## gaseous NiCl2(NCMe), name: (acetonitrile)dichloronickel
PBE0-D3(BJ)//ωB97X-D3(BJ) results
remark: not checked against measurements; the ion may have a lower form
EA_ad (anion is a loosely bound fragment complex): 2.38 eV

## amorphous In-Ga-Zn oxide (In:Ga:Zn = 2:1:3), O atom (bonded to 1 In, 1 Ga and 2 Zn; 2.53 Å from the defect) at interstitial H (charge -1; as H on metal; nearest metals Zn at 1.7 Å, Ga at 1.8 Å, In at 2.6 Å, Ga at 3.0 Å and Zn at 3.0 Å)
HSE06 on r²SCAN geometries results
remark: such values missed their lab check; a learned potential made the glass; usually not the lowest form at this charge
C_Q(¹⁷O): -2.43 MHz

## the reactant complex of the gas-phase abstraction IrCl(CO)3 + CH3 → Ir(CO)3 + CH3Cl, doublet
PW6B95-D3(BJ)//ωB97X-D3(BJ) results
remark: not checked against measurements; strong spin-orbit coupling is left out
H − H(separated reactants) at 298 K: -75.9 kJ/mol

## aqueous oxidation of the Si-H bond of Si(OSiH3)2(SiH3)-H (a cluster model of silicon's native oxide) by H2O2 with F⁻, stepwise oxidation by 1 molar preassociated etchant with 3 added explicit waters
r²SCAN-D4/SMD//B3LYP-D4 results
remark: this method missed its lab check
Gibbs free energy of association of the separated reactants into the reactant complex at 25 °C: 32.1 kJ/mol
first transition-state free energy with respect to infinitely separated reactants (silicon–oxygen bond formation and hydrogen transfer, 25 °C): 44.2 kJ/mol
ΔG(separated reactants → intermediate adduct) at 25 °C: 37.7 kJ/mol
ΔG‡ of TS2 for H transfer with O–H formation, Si–H cleavage and O–O cleavage at 25 °C, measured from the separated reactants: 40.7 kJ/mol
free energy of the product complex with respect to the isolated reactants at 25 °C: -435.9 kJ/mol